Relaxed structures from a DFT study of these cases:
- a 2-atom Pt cluster on bare TiC(100)
- a single Pt adatom on bare TiC(100)
- a 3-atom Pt cluster on bare TiC(100)
- a 4-atom Pt cluster on bare TiC(100)
- a 5-atom Pt cluster on bare TiC(100)
- a 6-atom Pt cluster on bare TiC(100)

They can include metastable forms and reference structures, such as a clean host or a free molecule. Learned potentials proposed many of the starting structures, and made any amorphous part.

A slab (C52Pt4Ti52), relaxed in RPBE with the first 52 atoms held:
108
Lattice="11.0156 0 0 0 11.0156 0 0 0 25" pbc="T T F"
C 0 0 2
Ti 2.118 0.424 2
C 4.237 0.847 2
Ti 6.355 1.271 2
C 8.474 1.695 2
Ti 10.592 2.118 2
C 1.695 2.542 2
Ti 3.813 2.966 2
C 5.932 3.389 2
Ti 8.05 3.813 2
C 10.168 4.237 2
Ti 1.271 4.66 2
C 3.389 5.084 2
Ti 5.508 5.508 2
C 7.626 5.932 2
Ti 9.745 6.355 2
C 0.847 6.779 2
Ti 2.966 7.202 2
C 5.084 7.626 2
Ti 7.202 8.05 2
C 9.321 8.474 2
Ti 0.424 8.897 2
C 2.542 9.321 2
Ti 4.66 9.745 2
C 6.779 10.168 2
Ti 8.897 10.592 2
Ti 0 0 4.16
C 2.118 0.424 4.16
Ti 4.237 0.847 4.16
C 6.355 1.271 4.16
Ti 8.474 1.695 4.16
C 10.592 2.118 4.16
Ti 1.695 2.542 4.16
C 3.813 2.966 4.16
Ti 5.932 3.389 4.16
C 8.05 3.813 4.16
Ti 10.168 4.237 4.16
C 1.271 4.66 4.16
Ti 3.389 5.084 4.16
C 5.508 5.508 4.16
Ti 7.626 5.932 4.16
C 9.745 6.355 4.16
Ti 0.847 6.779 4.16
C 2.966 7.202 4.16
Ti 5.084 7.626 4.16
C 7.202 8.05 4.16
Ti 9.321 8.474 4.16
C 0.424 8.897 4.16
Ti 2.542 9.321 4.16
C 4.66 9.745 4.16
Ti 6.779 10.168 4.16
C 8.897 10.592 4.16
Ti 6.361 1.266 6.309
C 8.474 1.695 6.335
Ti 10.586 2.123 6.309
Ti 8.048 3.813 6.31
C 10.163 4.24 6.337
Ti 1.263 4.666 6.311
Ti 9.741 6.359 6.311
Ti 2.966 7.202 6.318
Ti 7.206 8.046 6.311
Ti 4.668 9.739 6.311
C 6.784 10.165 6.337
Ti 8.899 10.592 6.31
C 11.012 0.002 6.354
Ti 2.118 0.423 6.36
C 4.245 0.842 6.354
C 1.687 2.547 6.354
Ti 3.814 2.967 6.36
C 5.935 3.388 6.354
C 3.386 5.086 6.356
Ti 5.505 5.499 6.353
C 7.627 5.931 6.35
C 0.844 6.781 6.352
C 5.088 7.624 6.352
C 9.32 8.474 6.35
Ti 0.426 8.906 6.353
C 2.545 9.319 6.356
Ti 8.474 1.695 8.429
Ti 10.148 4.244 8.435
Ti 0.829 6.751 8.45
Ti 5.102 7.654 8.45
Ti 6.8 10.162 8.435
Ti 10.948 0.034 8.483
C 2.127 0.437 8.519
Ti 4.308 0.805 8.469
C 6.381 1.259 8.549
C 10.566 2.131 8.549
Ti 1.624 2.584 8.469
C 3.805 2.952 8.519
Ti 5.999 3.355 8.483
Ti 3.336 5.127 8.483
Ti 7.664 5.94 8.452
Ti 9.283 8.465 8.452
Ti 2.595 9.278 8.483
C 8.06 3.805 8.556
C 1.245 4.677 8.551
C 5.537 5.54 8.57
C 9.734 6.347 8.574
C 2.966 7.202 8.55
C 7.213 8.058 8.574
C 0.394 8.865 8.57
C 4.687 9.728 8.551
C 8.887 10.6 8.556
Pt 2.223 0.574 10.472
Pt 3.71 2.817 10.472
Pt 5.211 5.071 10.469
Pt 0.722 9.336 10.469

A slab (C52Pt4Ti52), relaxed in PBEsol with the first 52 atoms held:
108
Lattice="11.0156 0 0 0 11.0156 0 0 0 25" pbc="T T F"
C 0 0 2
Ti 2.118 0.424 2
C 4.237 0.847 2
Ti 6.355 1.271 2
C 8.474 1.695 2
Ti 10.592 2.118 2
C 1.695 2.542 2
Ti 3.813 2.966 2
C 5.932 3.389 2
Ti 8.05 3.813 2
C 10.168 4.237 2
Ti 1.271 4.66 2
C 3.389 5.084 2
Ti 5.508 5.508 2
C 7.626 5.932 2
Ti 9.745 6.355 2
C 0.847 6.779 2
Ti 2.966 7.202 2
C 5.084 7.626 2
Ti 7.202 8.05 2
C 9.321 8.474 2
Ti 0.424 8.897 2
C 2.542 9.321 2
Ti 4.66 9.745 2
C 6.779 10.168 2
Ti 8.897 10.592 2
Ti 0 0 4.16
C 2.118 0.424 4.16
Ti 4.237 0.847 4.16
C 6.355 1.271 4.16
Ti 8.474 1.695 4.16
C 10.592 2.118 4.16
Ti 1.695 2.542 4.16
C 3.813 2.966 4.16
Ti 5.932 3.389 4.16
C 8.05 3.813 4.16
Ti 10.168 4.237 4.16
C 1.271 4.66 4.16
Ti 3.389 5.084 4.16
C 5.508 5.508 4.16
Ti 7.626 5.932 4.16
C 9.745 6.355 4.16
Ti 0.847 6.779 4.16
C 2.966 7.202 4.16
Ti 5.084 7.626 4.16
C 7.202 8.05 4.16
Ti 9.321 8.474 4.16
C 0.424 8.897 4.16
Ti 2.542 9.321 4.16
C 4.66 9.745 4.16
Ti 6.779 10.168 4.16
C 8.897 10.592 4.16
C 11.01 0.003 6.298
Ti 2.118 0.422 6.307
C 4.247 0.841 6.298
Ti 6.362 1.265 6.262
C 8.474 1.695 6.283
Ti 10.585 2.124 6.262
C 1.684 2.549 6.298
Ti 3.814 2.967 6.307
C 5.937 3.386 6.297
Ti 8.049 3.813 6.263
C 10.162 4.24 6.285
Ti 1.262 4.667 6.263
C 3.384 5.088 6.3
Ti 5.506 5.5 6.306
C 7.628 5.931 6.297
Ti 9.74 6.359 6.265
C 0.843 6.78 6.298
Ti 2.966 7.202 6.269
C 5.088 7.625 6.298
Ti 7.207 8.046 6.265
C 9.319 8.474 6.297
Ti 0.426 8.905 6.306
C 2.547 9.317 6.3
Ti 4.67 9.738 6.263
C 6.785 10.165 6.285
Ti 8.898 10.592 6.263
Ti 8.474 1.695 8.338
Ti 10.146 4.245 8.342
Ti 6.801 10.16 8.342
Ti 10.946 0.038 8.382
C 2.129 0.441 8.396
Ti 4.311 0.802 8.371
C 6.382 1.258 8.443
C 10.565 2.132 8.443
Ti 1.62 2.587 8.371
C 3.802 2.948 8.396
Ti 6.001 3.351 8.381
C 1.242 4.678 8.445
Ti 3.33 5.127 8.381
Ti 7.662 5.94 8.357
Ti 0.828 6.753 8.356
C 2.966 7.202 8.448
Ti 5.103 7.652 8.356
Ti 9.285 8.465 8.357
Ti 2.601 9.278 8.381
C 4.689 9.727 8.445
C 8.058 3.805 8.451
C 5.541 5.546 8.454
C 9.733 6.347 8.466
C 7.214 8.058 8.466
C 0.39 8.859 8.454
C 8.889 10.6 8.451
Pt 2.236 0.594 10.309
Pt 3.697 2.798 10.309
Pt 5.167 5.005 10.295
Pt 0.766 9.403 10.295

A slab (C52Pt4Ti52), relaxed in RPBE with the first 52 atoms held:
108
Lattice="11.0156 0 0 0 11.0156 0 0 0 25" pbc="T T F"
C 0 0 2
Ti 2.118 0.424 2
C 4.237 0.847 2
Ti 6.355 1.271 2
C 8.474 1.695 2
Ti 10.592 2.118 2
C 1.695 2.542 2
Ti 3.813 2.966 2
C 5.932 3.389 2
Ti 8.05 3.813 2
C 10.168 4.237 2
Ti 1.271 4.66 2
C 3.389 5.084 2
Ti 5.508 5.508 2
C 7.626 5.932 2
Ti 9.745 6.355 2
C 0.847 6.779 2
Ti 2.966 7.202 2
C 5.084 7.626 2
Ti 7.202 8.05 2
C 9.321 8.474 2
Ti 0.424 8.897 2
C 2.542 9.321 2
Ti 4.66 9.745 2
C 6.779 10.168 2
Ti 8.897 10.592 2
Ti 0 0 4.16
C 2.118 0.424 4.16
Ti 4.237 0.847 4.16
C 6.355 1.271 4.16
Ti 8.474 1.695 4.16
C 10.592 2.118 4.16
Ti 1.695 2.542 4.16
C 3.813 2.966 4.16
Ti 5.932 3.389 4.16
C 8.05 3.813 4.16
Ti 10.168 4.237 4.16
C 1.271 4.66 4.16
Ti 3.389 5.084 4.16
C 5.508 5.508 4.16
Ti 7.626 5.932 4.16
C 9.745 6.355 4.16
Ti 0.847 6.779 4.16
C 2.966 7.202 4.16
Ti 5.084 7.626 4.16
C 7.202 8.05 4.16
Ti 9.321 8.474 4.16
C 0.424 8.897 4.16
Ti 2.542 9.321 4.16
C 4.66 9.745 4.16
Ti 6.779 10.168 4.16
C 8.897 10.592 4.16
C 0.006 0.008 6.347
Ti 2.115 0.427 6.315
C 4.234 0.849 6.338
Ti 6.353 1.268 6.322
Ti 10.593 2.123 6.326
C 1.696 2.543 6.338
Ti 3.812 2.965 6.312
C 5.93 3.386 6.34
Ti 8.049 3.81 6.327
Ti 1.274 4.662 6.32
C 3.39 5.082 6.339
Ti 5.508 5.504 6.321
C 0.857 6.776 6.348
Ti 2.969 7.201 6.319
C 5.074 7.623 6.347
C 9.329 8.476 6.343
Ti 0.425 8.899 6.326
C 2.545 9.323 6.337
Ti 4.657 9.747 6.32
C 8.472 1.701 6.356
C 10.171 4.232 6.354
C 7.621 5.918 6.355
Ti 9.748 6.35 6.368
Ti 7.2 8.049 6.367
C 6.769 10.176 6.353
Ti 8.899 10.597 6.368
Ti 4.221 0.856 8.443
Ti 1.705 2.55 8.442
Ti 5.915 3.375 8.444
Ti 3.393 5.069 8.445
Ti 2.543 9.329 8.439
Ti 0.042 0.025 8.484
Ti 8.47 1.722 8.48
Ti 10.19 4.212 8.48
Ti 7.587 5.875 8.5
C 9.774 6.317 8.498
Ti 0.895 6.774 8.48
Ti 5.043 7.617 8.473
C 7.14 8.033 8.454
Ti 9.37 8.484 8.481
C 0.468 8.909 8.523
Ti 6.721 10.204 8.499
C 8.904 10.639 8.498
C 2.123 0.433 8.559
C 6.333 1.278 8.563
C 10.612 2.136 8.568
C 3.811 2.963 8.564
C 8.038 3.798 8.57
C 1.296 4.648 8.568
C 5.493 5.479 8.561
C 2.967 7.196 8.561
C 4.639 9.763 8.561
Pt 9.739 6.669 10.444
Pt 7.3 8.065 10.399
Pt 9.013 10.295 10.443
Pt 9.055 8.419 12.284

A slab (C52Pt4Ti52), relaxed in PBEsol with the first 52 atoms held:
108
Lattice="11.0156 0 0 0 11.0156 0 0 0 25" pbc="T T F"
C 0 0 2
Ti 2.118 0.424 2
C 4.237 0.847 2
Ti 6.355 1.271 2
C 8.474 1.695 2
Ti 10.592 2.118 2
C 1.695 2.542 2
Ti 3.813 2.966 2
C 5.932 3.389 2
Ti 8.05 3.813 2
C 10.168 4.237 2
Ti 1.271 4.66 2
C 3.389 5.084 2
Ti 5.508 5.508 2
C 7.626 5.932 2
Ti 9.745 6.355 2
C 0.847 6.779 2
Ti 2.966 7.202 2
C 5.084 7.626 2
Ti 7.202 8.05 2
C 9.321 8.474 2
Ti 0.424 8.897 2
C 2.542 9.321 2
Ti 4.66 9.745 2
C 6.779 10.168 2
Ti 8.897 10.592 2
Ti 0 0 4.16
C 2.118 0.424 4.16
Ti 4.237 0.847 4.16
C 6.355 1.271 4.16
Ti 8.474 1.695 4.16
C 10.592 2.118 4.16
Ti 1.695 2.542 4.16
C 3.813 2.966 4.16
Ti 5.932 3.389 4.16
C 8.05 3.813 4.16
Ti 10.168 4.237 4.16
C 1.271 4.66 4.16
Ti 3.389 5.084 4.16
C 5.508 5.508 4.16
Ti 7.626 5.932 4.16
C 9.745 6.355 4.16
Ti 0.847 6.779 4.16
C 2.966 7.202 4.16
Ti 5.084 7.626 4.16
C 7.202 8.05 4.16
Ti 9.321 8.474 4.16
C 0.424 8.897 4.16
Ti 2.542 9.321 4.16
C 4.66 9.745 4.16
Ti 6.779 10.168 4.16
C 8.897 10.592 4.16
C 0.007 0.009 6.295
Ti 2.115 0.427 6.269
C 4.234 0.849 6.287
Ti 6.352 1.269 6.274
C 8.472 1.702 6.302
Ti 10.594 2.123 6.277
C 1.696 2.543 6.287
Ti 3.812 2.965 6.266
C 5.93 3.386 6.289
Ti 8.049 3.81 6.278
C 10.172 4.231 6.3
Ti 1.275 4.662 6.273
C 3.39 5.082 6.287
Ti 5.507 5.503 6.273
C 7.62 5.916 6.3
Ti 9.749 6.348 6.309
C 0.858 6.775 6.295
Ti 2.969 7.201 6.271
C 5.073 7.622 6.295
Ti 7.199 8.049 6.305
C 9.331 8.476 6.284
Ti 0.426 8.899 6.277
C 2.546 9.323 6.286
Ti 4.656 9.747 6.272
C 6.767 10.178 6.298
Ti 8.899 10.599 6.309
Ti 4.221 0.856 8.349
Ti 1.705 2.55 8.348
Ti 5.915 3.375 8.35
C 7.134 8.031 8.341
Ti 2.543 9.329 8.347
Ti 0.04 0.025 8.387
Ti 8.47 1.721 8.382
Ti 10.189 4.213 8.382
Ti 3.394 5.07 8.351
Ti 7.589 5.875 8.4
C 9.777 6.312 8.382
Ti 0.894 6.775 8.383
Ti 5.045 7.617 8.377
Ti 9.371 8.483 8.372
C 0.469 8.909 8.423
Ti 6.723 10.204 8.399
C 8.904 10.645 8.382
C 2.122 0.433 8.452
C 6.333 1.277 8.456
C 10.612 2.136 8.461
C 3.811 2.963 8.456
C 8.038 3.798 8.462
C 1.296 4.648 8.461
C 5.494 5.479 8.454
C 2.968 7.196 8.455
C 4.64 9.764 8.455
Pt 7.335 8.072 10.247
Pt 9.713 6.687 10.288
Pt 8.997 10.268 10.287
Pt 9.08 8.423 12.073

A slab (C52Pt5Ti52, net moment 0.5 μB), relaxed in r2SCAN+rVV10 with the first 52 atoms held:
109
Lattice="11.0156 0 0 0 11.0156 0 0 0 25" pbc="T T F"
C 0 0 2
Ti 2.118 0.424 2
C 4.237 0.847 2
Ti 6.355 1.271 2
C 8.474 1.695 2
Ti 10.592 2.118 2
C 1.695 2.542 2
Ti 3.813 2.966 2
C 5.932 3.389 2
Ti 8.05 3.813 2
C 10.168 4.237 2
Ti 1.271 4.66 2
C 3.389 5.084 2
Ti 5.508 5.508 2
C 7.626 5.932 2
Ti 9.745 6.355 2
C 0.847 6.779 2
Ti 2.966 7.202 2
C 5.084 7.626 2
Ti 7.202 8.05 2
C 9.321 8.474 2
Ti 0.424 8.897 2
C 2.542 9.321 2
Ti 4.66 9.745 2
C 6.779 10.168 2
Ti 8.897 10.592 2
Ti 0 0 4.16
C 2.118 0.424 4.16
Ti 4.237 0.847 4.16
C 6.355 1.271 4.16
Ti 8.474 1.695 4.16
C 10.592 2.118 4.16
Ti 1.695 2.542 4.16
C 3.813 2.966 4.16
Ti 5.932 3.389 4.16
C 8.05 3.813 4.16
Ti 10.168 4.237 4.16
C 1.271 4.66 4.16
Ti 3.389 5.084 4.16
C 5.508 5.508 4.16
Ti 7.626 5.932 4.16
C 9.745 6.355 4.16
Ti 0.847 6.779 4.16
C 2.966 7.202 4.16
Ti 5.084 7.626 4.16
C 7.202 8.05 4.16
Ti 9.321 8.474 4.16
C 0.424 8.897 4.16
Ti 2.542 9.321 4.16
C 4.66 9.745 4.16
Ti 6.779 10.168 4.16
C 8.897 10.592 4.16
C 11.011 0.008 6.317
Ti 2.115 0.43 6.287
C 4.235 0.855 6.32
Ti 6.357 1.275 6.289
C 8.474 1.698 6.308
Ti 10.59 2.119 6.279
C 1.693 2.54 6.307
Ti 3.813 2.962 6.287
C 5.934 3.386 6.322
Ti 8.052 3.809 6.284
C 10.169 4.23 6.306
Ti 1.269 4.652 6.284
C 3.386 5.074 6.324
Ti 5.509 5.5 6.322
C 7.636 5.923 6.321
Ti 9.745 6.349 6.289
C 0.844 6.77 6.32
Ti 2.958 7.201 6.324
C 5.083 7.625 6.305
Ti 7.212 8.053 6.317
C 9.323 8.476 6.327
Ti 0.422 8.898 6.324
C 2.536 9.33 6.322
Ti 4.66 9.756 6.317
C 6.784 10.183 6.322
Ti 8.896 10.597 6.291
Ti 10.993 0.055 8.399
Ti 4.228 0.888 8.411
Ti 8.481 1.708 8.387
Ti 1.682 2.533 8.385
Ti 5.947 3.359 8.409
Ti 10.17 4.21 8.383
Ti 3.353 5.003 8.419
Ti 7.689 5.874 8.415
Ti 0.804 6.702 8.422
Ti 5.1 7.631 8.391
C 7.242 8.061 8.409
Ti 9.326 8.485 8.43
C 0.385 8.937 8.443
Ti 2.522 9.403 8.434
C 4.653 9.795 8.426
Ti 6.813 10.244 8.43
C 2.106 0.449 8.488
C 6.367 1.294 8.497
C 10.589 2.12 8.491
C 3.801 2.953 8.495
C 8.067 3.805 8.499
C 1.26 4.632 8.488
C 5.531 5.466 8.467
C 9.753 6.318 8.489
C 2.95 7.174 8.453
C 8.892 10.627 8.507
Pt 7.101 8 10.335
Pt 0.734 8.637 10.335
Pt 4.715 9.401 10.339
Pt 5.272 5.929 10.365
Pt 2.98 7.26 10.407

A slab (C52Pt5Ti52, net moment 0.5 μB), relaxed in r2SCAN+rVV10 with the first 52 atoms held:
109
Lattice="11.0156 0 0 0 11.0156 0 0 0 25" pbc="T T F"
C 0 0 2
Ti 2.118 0.424 2
C 4.237 0.847 2
Ti 6.355 1.271 2
C 8.474 1.695 2
Ti 10.592 2.118 2
C 1.695 2.542 2
Ti 3.813 2.966 2
C 5.932 3.389 2
Ti 8.05 3.813 2
C 10.168 4.237 2
Ti 1.271 4.66 2
C 3.389 5.084 2
Ti 5.508 5.508 2
C 7.626 5.932 2
Ti 9.745 6.355 2
C 0.847 6.779 2
Ti 2.966 7.202 2
C 5.084 7.626 2
Ti 7.202 8.05 2
C 9.321 8.474 2
Ti 0.424 8.897 2
C 2.542 9.321 2
Ti 4.66 9.745 2
C 6.779 10.168 2
Ti 8.897 10.592 2
Ti 0 0 4.16
C 2.118 0.424 4.16
Ti 4.237 0.847 4.16
C 6.355 1.271 4.16
Ti 8.474 1.695 4.16
C 10.592 2.118 4.16
Ti 1.695 2.542 4.16
C 3.813 2.966 4.16
Ti 5.932 3.389 4.16
C 8.05 3.813 4.16
Ti 10.168 4.237 4.16
C 1.271 4.66 4.16
Ti 3.389 5.084 4.16
C 5.508 5.508 4.16
Ti 7.626 5.932 4.16
C 9.745 6.355 4.16
Ti 0.847 6.779 4.16
C 2.966 7.202 4.16
Ti 5.084 7.626 4.16
C 7.202 8.05 4.16
Ti 9.321 8.474 4.16
C 0.424 8.897 4.16
Ti 2.542 9.321 4.16
C 4.66 9.745 4.16
Ti 6.779 10.168 4.16
C 8.897 10.592 4.16
C 0.002 0.008 6.318
Ti 2.119 0.424 6.283
C 4.234 0.844 6.309
Ti 6.352 1.268 6.287
C 8.474 1.693 6.321
Ti 10.597 2.116 6.284
C 1.7 2.539 6.309
Ti 3.813 2.96 6.284
C 5.927 3.377 6.32
Ti 8.052 3.806 6.322
C 10.179 4.231 6.324
Ti 1.277 4.655 6.287
C 3.387 5.08 6.319
Ti 5.5 5.506 6.317
C 7.628 5.931 6.306
Ti 9.753 6.357 6.324
C 0.854 6.776 6.323
Ti 2.967 7.202 6.292
C 5.073 7.633 6.32
Ti 7.197 8.06 6.316
C 9.322 8.485 6.319
Ti 0.422 8.899 6.325
C 2.542 9.324 6.319
Ti 4.656 9.747 6.288
C 6.772 10.177 6.319
Ti 8.896 10.601 6.288
Ti 0.011 0.049 8.399
Ti 4.221 0.84 8.387
Ti 8.48 1.668 8.405
Ti 1.716 2.526 8.387
Ti 5.888 3.318 8.414
Ti 10.239 4.18 8.418
Ti 3.368 5.06 8.411
C 5.472 5.494 8.413
Ti 7.612 5.929 8.395
Ti 0.911 6.744 8.426
Ti 5.027 7.67 8.428
C 7.187 8.096 8.412
Ti 9.303 8.556 8.426
Ti 2.561 9.347 8.401
Ti 6.757 10.21 8.414
C 2.124 0.437 8.502
C 6.339 1.261 8.501
C 10.615 2.114 8.495
C 3.809 2.943 8.496
C 8.049 3.771 8.452
C 1.297 4.643 8.489
C 9.764 6.337 8.451
C 2.963 7.207 8.493
C 0.445 8.951 8.453
C 4.636 9.756 8.495
C 8.893 10.622 8.487
Pt 5.691 5.519 10.335
Pt 7.266 7.797 10.333
Pt 0.168 8.523 10.338
Pt 8.127 4.216 10.359
Pt 9.657 6.38 10.406

A slab (C52Pt5Ti52), relaxed in r2SCAN+rVV10 with the first 52 atoms held:
109
Lattice="11.0156 0 0 0 11.0156 0 0 0 25" pbc="T T F"
C 0 0 2
Ti 2.118 0.424 2
C 4.237 0.847 2
Ti 6.355 1.271 2
C 8.474 1.695 2
Ti 10.592 2.118 2
C 1.695 2.542 2
Ti 3.813 2.966 2
C 5.932 3.389 2
Ti 8.05 3.813 2
C 10.168 4.237 2
Ti 1.271 4.66 2
C 3.389 5.084 2
Ti 5.508 5.508 2
C 7.626 5.932 2
Ti 9.745 6.355 2
C 0.847 6.779 2
Ti 2.966 7.202 2
C 5.084 7.626 2
Ti 7.202 8.05 2
C 9.321 8.474 2
Ti 0.424 8.897 2
C 2.542 9.321 2
Ti 4.66 9.745 2
C 6.779 10.168 2
Ti 8.897 10.592 2
Ti 0 0 4.16
C 2.118 0.424 4.16
Ti 4.237 0.847 4.16
C 6.355 1.271 4.16
Ti 8.474 1.695 4.16
C 10.592 2.118 4.16
Ti 1.695 2.542 4.16
C 3.813 2.966 4.16
Ti 5.932 3.389 4.16
C 8.05 3.813 4.16
Ti 10.168 4.237 4.16
C 1.271 4.66 4.16
Ti 3.389 5.084 4.16
C 5.508 5.508 4.16
Ti 7.626 5.932 4.16
C 9.745 6.355 4.16
Ti 0.847 6.779 4.16
C 2.966 7.202 4.16
Ti 5.084 7.626 4.16
C 7.202 8.05 4.16
Ti 9.321 8.474 4.16
C 0.424 8.897 4.16
Ti 2.542 9.321 4.16
C 4.66 9.745 4.16
Ti 6.779 10.168 4.16
C 8.897 10.592 4.16
C 0 0 6.304
Ti 2.129 0.426 6.329
C 4.245 0.85 6.322
Ti 6.351 1.273 6.296
C 8.458 1.703 6.319
Ti 10.59 2.129 6.329
C 1.703 2.558 6.319
Ti 3.811 2.97 6.292
C 5.929 3.391 6.31
Ti 8.045 3.811 6.293
C 10.165 4.244 6.322
Ti 1.273 4.665 6.297
C 3.392 5.087 6.31
Ti 5.508 5.508 6.284
C 7.624 5.928 6.31
Ti 9.743 6.35 6.297
C 0.851 6.771 6.322
Ti 2.97 7.204 6.293
C 5.087 7.624 6.31
Ti 7.205 8.045 6.293
C 9.313 8.458 6.319
Ti 0.426 8.887 6.33
C 2.558 9.313 6.319
Ti 4.665 9.743 6.297
C 6.771 10.165 6.322
Ti 8.887 10.59 6.329
Ti 0 0 8.388
C 2.171 0.439 8.403
Ti 4.265 0.862 8.424
Ti 8.409 1.736 8.439
C 10.577 2.171 8.403
Ti 1.736 2.607 8.439
Ti 5.916 3.406 8.391
Ti 10.154 4.265 8.424
Ti 3.406 5.1 8.391
Ti 7.61 5.916 8.391
Ti 0.862 6.751 8.424
Ti 5.1 7.61 8.391
Ti 9.28 8.409 8.439
C 0.439 8.844 8.403
Ti 2.607 9.28 8.439
Ti 6.751 10.154 8.424
C 8.844 10.577 8.403
C 6.336 1.29 8.495
C 3.822 2.993 8.492
C 8.022 3.822 8.492
C 1.29 4.68 8.495
C 5.508 5.508 8.488
C 9.726 6.336 8.496
C 2.994 7.193 8.492
C 7.193 8.022 8.492
C 4.68 9.726 8.495
Pt 1.905 0.389 10.328
Pt 10.627 1.905 10.328
Pt 0.389 9.11 10.328
Pt 9.111 10.627 10.328
Pt 0 0 12.144

A slab (C52Pt5Ti52), relaxed in RPBE with the first 52 atoms held:
109
Lattice="11.0156 0 0 0 11.0156 0 0 0 25" pbc="T T F"
C 0 0 2
Ti 2.118 0.424 2
C 4.237 0.847 2
Ti 6.355 1.271 2
C 8.474 1.695 2
Ti 10.592 2.118 2
C 1.695 2.542 2
Ti 3.813 2.966 2
C 5.932 3.389 2
Ti 8.05 3.813 2
C 10.168 4.237 2
Ti 1.271 4.66 2
C 3.389 5.084 2
Ti 5.508 5.508 2
C 7.626 5.932 2
Ti 9.745 6.355 2
C 0.847 6.779 2
Ti 2.966 7.202 2
C 5.084 7.626 2
Ti 7.202 8.05 2
C 9.321 8.474 2
Ti 0.424 8.897 2
C 2.542 9.321 2
Ti 4.66 9.745 2
C 6.779 10.168 2
Ti 8.897 10.592 2
Ti 0 0 4.16
C 2.118 0.424 4.16
Ti 4.237 0.847 4.16
C 6.355 1.271 4.16
Ti 8.474 1.695 4.16
C 10.592 2.118 4.16
Ti 1.695 2.542 4.16
C 3.813 2.966 4.16
Ti 5.932 3.389 4.16
C 8.05 3.813 4.16
Ti 10.168 4.237 4.16
C 1.271 4.66 4.16
Ti 3.389 5.084 4.16
C 5.508 5.508 4.16
Ti 7.626 5.932 4.16
C 9.745 6.355 4.16
Ti 0.847 6.779 4.16
C 2.966 7.202 4.16
Ti 5.084 7.626 4.16
C 7.202 8.05 4.16
Ti 9.321 8.474 4.16
C 0.424 8.897 4.16
Ti 2.542 9.321 4.16
C 4.66 9.745 4.16
Ti 6.779 10.168 4.16
C 8.897 10.592 4.16
C 11.012 0.006 6.343
Ti 2.116 0.429 6.312
C 4.235 0.854 6.347
Ti 6.357 1.275 6.312
C 8.474 1.698 6.334
Ti 10.59 2.119 6.303
C 1.693 2.54 6.333
Ti 3.813 2.962 6.311
C 5.934 3.387 6.349
Ti 8.051 3.809 6.307
C 10.169 4.23 6.332
Ti 1.268 4.653 6.309
C 7.634 5.924 6.35
Ti 9.745 6.349 6.313
C 5.083 7.625 6.347
Ti 7.21 8.053 6.346
Ti 4.66 9.753 6.349
Ti 8.897 10.597 6.314
C 3.387 5.076 6.353
Ti 5.508 5.502 6.351
C 0.845 6.771 6.35
Ti 2.959 7.202 6.353
C 9.323 8.476 6.355
Ti 0.424 8.898 6.352
C 2.537 9.328 6.356
C 6.784 10.181 6.35
Ti 10.994 0.056 8.448
Ti 8.482 1.708 8.436
Ti 1.681 2.533 8.434
Ti 10.169 4.21 8.432
Ti 4.229 0.89 8.46
Ti 5.946 3.357 8.459
Ti 3.351 5.004 8.47
C 5.527 5.465 8.546
Ti 7.689 5.874 8.465
Ti 0.804 6.704 8.479
C 2.947 7.173 8.529
Ti 5.099 7.63 8.472
C 7.243 8.061 8.486
Ti 9.327 8.485 8.48
C 0.387 8.935 8.521
Ti 2.521 9.402 8.496
C 4.656 9.797 8.504
Ti 6.816 10.244 8.481
C 2.106 0.451 8.556
C 6.367 1.294 8.566
C 10.589 2.121 8.561
C 3.801 2.954 8.564
C 8.066 3.804 8.567
C 1.257 4.63 8.556
C 9.752 6.317 8.556
C 8.896 10.628 8.573
Pt 7.123 8.012 10.441
Pt 0.702 8.659 10.447
Pt 5.301 5.886 10.481
Pt 2.98 7.247 10.508
Pt 4.713 9.444 10.45
